Calculations on the gas-phase ion-pair formation e⁻ + MnCl → Mn⁺ + Cl⁻ + e⁻ with B2GP-PLYP-D3(BJ)//ωB97X-D3(BJ) (remark: not checked against measurements) yield a reaction threshold energy from thermochemistry at 0 K of 7.26 eV.
With ωB97X-D3(BJ), we obtain for gaseous MnO2Cl (name: chlorodioxomanganese) (remark: a ground state's spin is unsure) a harmonic normal-mode frequency no. 1 of 6 counted from the lowest of 132 cm^-1, a harmonic normal-mode frequency no. 2 of 6 counted from the lowest of 188 cm^-1, a harmonic normal-mode frequency no. 3 of 6 counted from the lowest of 320 cm^-1, a harmonic normal-mode frequency no. 4 of 6 counted from the lowest of 490 cm^-1, a harmonic normal-mode frequency no. 5 of 6 counted from the lowest of 1082 cm^-1 and a harmonic normal-mode frequency no. 6 of 6 counted from the lowest of 1136 cm^-1.